Computed values

[DFT (r2SCAN)] Si [Fd-3m], interstitial H at the Frank partial of interstitial type, Burgers vector 1/3⟨111⟩, line along ⟨110⟩, fault plane (111), core structure: 5/7 ring, with every atom fourfold, one defect per 15.4 Å of line (remark: not checked against measurements): (+1/0) transition level above the bulk valence band maximum for the defect at the dislocation core = 0.27 eV, ε(+1/-1) − E_VBM in the bulk = 0.56 eV
[DFT (r2SCAN)] AlN (aluminum nitride) [P63mc], Fe_Al at an a-type edge threading dislocation, Burgers vector 1/3⟨11-20⟩, line along [0001], glide plane (1-100), core structure: 4 ring, one defect per 10.0 Å of line (remark: not checked against measurements): (+1/0) transition level above the bulk valence band maximum for the defect at the dislocation core = 0.86 eV, (0/-1) transition level above the bulk valence band maximum for the defect at the dislocation core = 1.98 eV, ε(+1/0) − E_VBM in the bulk = 0.34 eV, ε(0/-1) − E_VBM in the bulk = 3.10 eV
[DFT (r2SCAN)] SiC (silicon carbide) [P63mc], F_C at the C core of the basal-plane 90° Shockley partial dislocation, 4H polytype, Burgers vector 1/3⟨1-100⟩, line along ⟨11-20⟩, glide plane (0001), core structure: glide set, with the double-period reconstruction, one defect per 12.3 Å of line (remark: not checked against measurements): (+1/-1) transition level above the bulk valence band maximum for the defect at the dislocation core = 2.10 eV, ε(+3/+1) − E_VBM in the bulk = 0.74 eV, ε(+1/0) − E_VBM in the bulk = 2.42 eV, ε(0/-1) − E_VBM in the bulk = 2.60 eV
[HSE06 on r2SCAN geometries] GaAs [F-43m], O on As's site at the Ga core of the 30° Shockley partial, Burgers vector 1/6⟨112⟩, line along ⟨110⟩, glide plane (111), core structure: glide set, with its core atoms paired along the line, one defect per 16.0 Å of line (remark: not checked against measurements; includes the potential of a charged line, which depends on the cell): (+1/-1) transition level above the bulk valence band maximum for the defect at the dislocation core = 1.05 eV
[DFT (r2SCAN)] GaN (gallium nitride) [P63mc], O_N at an a-type edge threading dislocation, Burgers vector 1/3⟨11-20⟩, line along [0001], glide plane (1-100), core structure: 5/7 ring, one defect per 10.4 Å of line (remark: not checked against measurements): (0/-1) transition level above the bulk valence band maximum for the defect at the dislocation core = 1.69 eV